First-principles data

PBEsol run on Y3CuZn2 (space group P-3m1) finished: bulk modulus = 70 GPa